Calculated properties

Calculations on a two-dimensional crystal of La2O2Bi2Se3S with PBE (remark: doubtful) yield an ionization potential of 5.12 eV. Calculations on hcp Sc with TPSS yield a density of states within about 0.4 eV of the Fermi level of 1.753 states/eV per atom. Calculations on monoclinic HfNbZrTiO8 (No. 6) with PBE+U yield a magnetic moment of 0.08 μB/atom. Calculations on a thin (111)-oriented layer of TiH2 (about 8 Å thick, with F for the outermost H) with PBE yield a height between the outermost atoms of 7.649 Å and a distance from a replaced site to the nearest atom of the rest of the film of 2.163 Å. Calculations on the (100) surface of monoclinic RuNi7Si4 (No. 12) (10.1 Å film) with PBE yield a work function of 4.33 eV. With WC, we obtain for the (11-20) surface of rhombohedral AlBSb2 (No. 160) (4.0 Å film) (remark: doubtful: it includes the strain energy of another functional's geometry) a surface energy of 0.47 J/m2. Calculations on the (11-20) surface of AgTaO3 (R-3c) (5.5 Å film) with LDA yield an electron affinity of 3.84 eV. With r2SCAN+rVV10, we obtain for V3Ga (Cmmm) a density of states within about 0.2 eV of the Fermi level of 1.013 states/eV per atom and a mean Fermi velocity of 2.988 10⁵ m/s. With PBEsol, we obtain for ZrVWC2 (R3m) a volume of 12.0 Å³/atom. With PBEsol, we obtain for the (100) surface of orthorhombic NaAs (No. 19) (14.8 Å film) a mean distance to the nearest neighbour of 2.685 Å, a distance between the film's outermost nuclei of 13.33 Å and a shortest distance between two atoms of 2.357 Å. Calculations on orthorhombic Be2Cd2Se3Te (No. 25) with r2SCAN+D3(BJ) yield an electron effective mass of 0.17 m_e. With PBEsol, we obtain for the (110) surface of γ-CuCl (9.4 Å film) an ionization potential of 5.28 eV. Calculations on the (0001) surface of 4H-Ag (P63/mmc) (11.7 Å film) with PBEsol yield a density of states within about 0.2 eV of the Fermi level of 0.286 states/eV per atom. With PBEsol, we obtain for the (001) surface of rocksalt ZrN (9.1 Å film) a surface energy of 1.66 J/m2. Calculations on v(Ge)^{0} in rhombohedral GeSi7 (No. 160) (32-atom cell, Ge-rich) with MACE-MPA-0 (machine-learned potential) yield a formation energy of 2.57 eV. Calculations on the (11-20) surface of rhombohedral Al4PAsSb2 (No. 160) (8.4 Å film) with MACE-MPA-0 (machine-learned potential) yield a surface energy of 0.50 J/m2. With WC, we obtain for the (010) surface of orthorhombic GaAl2P3 (No. 44) (17.4 Å film) (remark: doubtful: it includes the strain energy of another functional's geometry) a surface energy of 1.02 J/m2. Calculations on rhombohedral YGaO3 (No. 161) with LDA yield a bulk modulus of 161 GPa. Calculations on P(Se) in a sheet of MoSe2 (12.5% P) with PBE (remark: doubtful) yield a work function of 5.42 eV. With PBE+D3, we obtain for v(Bi)^{0} (site 3 of 8) in monoclinic Bi4Se3Te3 (No. 6) (40-atom cell, from the pure elements) (remark: doubtful: it includes the strain energy of another functional's geometry) a formation energy of 2.63 eV. Calculations on Ge(As) (site 1 of 3) in monoclinic B3As2Sb (No. 8) (1 in 12) with PBE yield a lattice constant a of 6.092 Å, a lattice constant b of 10.56 Å, a lattice constant c of 6.096 Å, a mean distance from the doped site to its 4 nearest neighbours of 2.130 Å and a change in volume per atom of -0.079 %. With PBE, we obtain for Fe3Pt3SbAs2 (P-62m) a volume of 15.7 Å³/atom. With r2SCAN+D3(BJ), we obtain for Sc(Ta) in 1T-TaS2 (25% Sc) a lattice constant a of 3.453 Å, a lattice constant c of 5.842 Å, a mean distance from the doped site to its 6 nearest neighbours of 2.527 Å and a change in volume per atom of 4.046 %. With LDA, we obtain for the (10-10) surface of trigonal Sn3SeTe2 (No. 164) (15.1 Å film) an electron affinity of 4.37 eV.